[r2SCAN] D019 Ti3Ga, treated as non-magnetic: formation energy = -0.35 eV atom⁻¹
[r2SCAN] Ni3Pt13 (space group No. 38): formation energy = -0.06 eV atom⁻¹
[r2SCAN+rVV10] Li2CdSiSe4 (space group No. 82): formation energy = -0.95 eV atom⁻¹
[r2SCAN] Ba5CdTa36O96 (space group C2): formation energy = -3.12 eV atom⁻¹
[r2SCAN] TcBe3 (space group No. 123), treated as non-magnetic: formation energy = -0.28 eV atom⁻¹
[r2SCAN] LiMg3(PO4)(P2O7) (space group Pnma): formation energy = -2.77 eV atom⁻¹
[r2SCAN+U+rVV10] inverse spinel NiFe2O4 (space group No. 74): formation energy = -1.60 eV atom⁻¹; vs measured: NiFe2O4 (Fd-3m): formation enthalpy = -1081.1 kJ/mol, or -1.6007 eV/atom
[r2SCAN] Cs2LiLuCl6 (space group Fm-3m): formation energy = -2.44 eV atom⁻¹
[r2SCAN] MnFe3P2 (space group No. 6): formation energy = -0.40 eV atom⁻¹
[r2SCAN] PbBiO(AsO4) (space group No. 12): formation energy = -1.41 eV atom⁻¹
[HSE06] Li5TiP3 (space group No. 15): formation energy = -0.85 eV atom⁻¹
[r2SCAN] Pd3Pt4 (space group P63/m): formation energy = 0.03 eV atom⁻¹
[r2SCAN] orthorhombic ZnGeN2 (space group No. 33): formation energy = -0.34 eV atom⁻¹
[r2SCAN+U] olivine LiCoAsO4: formation energy = -1.71 eV atom⁻¹
[r2SCAN] Sr2AgAl7 (space group No. 99): formation energy = -0.29 eV atom⁻¹
[r2SCAN+rVV10] Pt2Bi5 (space group C2/c): formation energy = -0.18 eV atom⁻¹
[r2SCAN+rVV10] CuTaO3 (space group C2/m): formation energy = -2.30 eV atom⁻¹
[r2SCAN+rVV10] Au2Sn3 (space group No. 62): formation energy = -0.12 eV atom⁻¹
[r2SCAN+U] Fe7Ti3O15 (space group No. 2): formation energy = -2.23 eV atom⁻¹
[r2SCAN+rVV10] AgVP2Se6 (space group No. 1): formation energy = -0.38 eV atom⁻¹
[r2SCAN] SrCu2S2 (space group No. 141): formation energy = -1.08 eV atom⁻¹
[r2SCAN] Rb3GdBr6 (space group No. 15): formation energy = -2.10 eV atom⁻¹
[r2SCAN] KCuTe2 (space group No. 129): formation energy = -0.58 eV atom⁻¹
[r2SCAN] Sc2HfN3 (space group Immm): formation energy = -2.17 eV atom⁻¹